{"formula": "bond scission of adsorbed SiH₂OH that gives SiHOH* and H* on ruthenium (0001)", "xc": "RPBE//rev-vdW-DF2", "remark": "a bond is so stretched that an adsorbate may be little more than its pieces", "activation energy from the adsorbed reactant [eV]": 0.01}
{"formula": "reaction Mo(CH2CHCH2)Cp(CO)2* → Mo(CH2CHCH2)(CO)2* + (Cp)* on Mo(110)", "xc": "rev-vdW-DF2", "remark": "this method missed its lab check; it probably has a faster way to split; DFT didn't follow the whole path", "activation energy from the adsorbed reactant [eV]": 1.44, "ETS − E(gas-phase reactant) [eV]": -3.73}